DFT results

crystal  system  theory  remark  bare-substrate work function [eV]
pristine RuAl(110)  ordered monolayer of the phosphonic acid C6H7O3P (R-PO(OH)2 → RPO3* + H2, R = phenyl), Γ = 3.19 molecules nm⁻², 2/cell  optB88-vdW on rev-vdW-DF2 geometries  not checked against measurements; r2SCAN+rVV10's magnetism here may be an artefact; noisy by about 0.05 eV  4.92
pristine NiAl(110)  ordered monolayer of the thiol C2H6S (R-SH → RS* + ½ H2, R = ethyl), Γ = 4.33 molecules nm⁻², 1/cell  optB88-vdW on rev-vdW-DF2 geometries  not checked against measurements; noisy by about 0.05 eV  4.89
bare (111)-oriented aluminum surface  ordered monolayer of the sulfonic acid C8H18O3S (R-SO3H → RSO3* + ½ H2, R = octyl), Γ = 4.15 molecules nm⁻², 2/cell  r2SCAN+rVV10 on rev-vdW-DF2 geometries  not checked against measurements  4.15
bare (111)-oriented silver surface  ordered monolayer of the thiol C11H22S (R-SH → RS* + ½ H2, R = undec-10-enyl), Γ = 4.63 molecules nm⁻², 1/cell  optB88-vdW on rev-vdW-DF2 geometries  not checked against measurements; noisy by about 0.05 eV  4.80
bare (111)-oriented iridium surface  ordered monolayer of the sulfonic acid C18H38O3S (R-SO3H → RSO3* + ½ H2, R = octadecyl), Γ = 4.49 molecules nm⁻², 2/cell  optB88-vdW on rev-vdW-DF2 geometries  not checked against measurements; noisy by about 0.05 eV  5.77
bare (110)-oriented copper surface  ordered monolayer of the thiol C10H5F17S (R-SH → RS* + ½ H2, R = 1H,1H,2H,2H-perfluorodecyl), Γ = 3.72 molecules nm⁻², 2/cell  rev-vdW-DF2  not checked against measurements  4.73
bare (0001)-oriented rhenium surface  ordered monolayer of the carboxylic acid C7H6O2 (R-COOH → RCOO* + ½ H2, R = phenyl), Γ = 4.36 molecules nm⁻², 2/cell  optB88-vdW on rev-vdW-DF2 geometries  not checked against measurements; noisy by about 0.05 eV  5.26
bare CoSi2(111), ending in a Si-Co-Si trilayer  ordered monolayer of the amine C18H39N (R-NH2 → RNH2*, R = octadecyl), 5.47 molecules per nm², 2 per cell  BEEF-vdW on rev-vdW-DF2 geometries  not checked against measurements  5.36
bare TiN(100)  ordered monolayer of the thiol C12H23F3S (R-SH → RS* + ½ H2, R = 12,12,12-trifluorododecyl), 3.74 molecules per nm², 1 per cell  optB88-vdW on rev-vdW-DF2 geometries  not checked against measurements; noisy by about 0.05 eV  3.20
bare (111)-oriented platinum surface  ordered monolayer of the alkyne C20H38 (R-C≡CH → RCC* + ½ H2, R = octadecyl), Γ = 4.28 molecules nm⁻², 2/cell  optB88-vdW on rev-vdW-DF2 geometries  not checked against measurements; noisy by about 0.05 eV  5.98